First-principles data

MnAu2Zn, (110) film, about 9 Å thick
functional: DFT-r2SCAN
density of states within about 0.2 eV of the Fermi level: 0.388 states/eV per atom
spin polarisation near the Fermi level: -6.05 %
largest spin moment on one atom: 4.455 μB

PtLa6Se3S2 (space group P-1, #2)
functional: DFT-r2SCAN
lattice constant a: 4.205 Å
lattice constant b: 8.598 Å
lattice constant c: 9.662 Å

Na2H4BO4Cl (space group P4/nmm)
functional: RS-DDH
theoretical widest gap near the Fermi level: 9.096 eV
theoretical gap between filled and empty levels: 9.096 eV

Co8MoWTa2 (space group P3m1, #156), substitutional Nb on the Ta site (NbTa) (next to 12 Co, 3 Ta and 1 W), 1 in 6
functional: DFT-PBEsol
density of states within about 0.4 eV of the Fermi level: 1.491 states/eV per atom
net spin moment of the cell: 0.000 μB
largest spin moment on one atom: 0.000 μB

BiSn2Ag (space group P21/m, #11), (010) slab, 13.0 Å film
functional: WC
work function: 4.17 eV

PuOsB4 (space group Cmmm), (010) surface, 9.4 Å film
functional: DFT-HSE06
remark: not the ground state
net magnetic moment: 0.72 μB/atom

In4Rh6NbTi (space group I4/mmm, #139)
functional: r2SCAN+rVV10
remark: doubtful: it includes the strain energy of another functional's geometry
formation energy: -0.56 eV/atom

CdAg2SiS2Se2 (space group Fmm2, #42), (110) slab, 8.5 Å film
functional: optPBE-vdW
electron affinity: 5.48 eV

Ti2TaAlC2 (space group P-3m1), Si substituting for C (next to 3 Ta and 3 Ti), 1 in 16
functional: r2SCAN+SOC
substitution energy: 4.21 eV

V4N3, (100) film, about 8 Å thick
functional: DFT-r2SCAN
density of states within about 0.2 eV of the Fermi level: 0.661 states/eV per atom

Co6Hf2B, film with its surfaces parallel to the (111) planes, about 9 Å thick (on the ordered crystal's own axes), with Fe for the outermost Co
functional: DFT-r2SCAN
net magnetic moment: 0.92 μB/atom

Fe2BaH6 (space group P6/mmm, #191)
functional: PET-OMat-S (machine-learned potential)
bulk modulus: 48 GPa

LaOH (space group R-3m), (11-20) surface, 6.0 Å film
functional: DFT-r2SCAN
ionization energy: 3.94 eV

BiAu3Mg2 (space group P4/mmm, #123), (110) slab, 4.7 Å film
functional: DFT-PBEsol
work function: 3.95 eV

WC-type ruthenium monoboride, substitutional In on the Ru site (InRu), 1 in 18
functional: optB86b-vdW
remark: doubtful: it includes the strain energy of another functional's geometry
substitution energy: 4.02 eV

A15 niobium-germanium (space group Pm-3n, #223), substitutional vanadium on the Ge site, 1 in 8
functional: DFT-r2SCAN
lattice constant a: 5.146 Å
mean distance from the doped site to its 12 nearest neighbours: 2.870 Å
change in volume per atom: -0.055 %

Ga2LaAg3O6 (space group C2/m, #12)
functional: SevenNet-0 (machine-learned potential)
elastic Debye temperature: 307.9 K

CrAuSe4 (space group P2/m)
functional: DFT-r2SCAN
lattice constant a: 5.088 Å
lattice constant b: 3.715 Å
lattice constant c: 7.201 Å

SnPb3Se2Te2 (space group Cm, #8)
functional: HISS
theoretical smallest direct gap: 0.947 eV

HfGeO4 (space group I41/a), Sr substituting for Hf, 1 in 4
functional: DFT-HSE06
remark: doubtful: the cell isn't fully relaxed
theoretical widest gap near the Fermi level: 4.462 eV
theoretical gap between filled and empty levels: 0.535 eV
net spin moment of the cell: 2 μB
largest spin moment on one atom: 0.391 μB

ZrP2O6F2, sheet
functional: WC
electron affinity: 3.64 eV

Ni3Pt2 (space group R-3m, #166)
functional: DFT-PBEsol
lattice constant a: 2.649 Å
lattice constant c: 31.07 Å

CuCo3Ru (space group R3m, #160), (11-20) slab, 3.8 Å film
functional: DFT-PBEsol
density of states within about 0.2 eV of the Fermi level: 1.199 states/eV per atom
spin polarisation near the Fermi level: -47.25 %
largest spin moment on one atom: 1.906 μB

Nb5Te4 (space group I4/m), (110) surface, 21.8 Å film
functional: HSEsol
theoretical band gap: 0.00 eV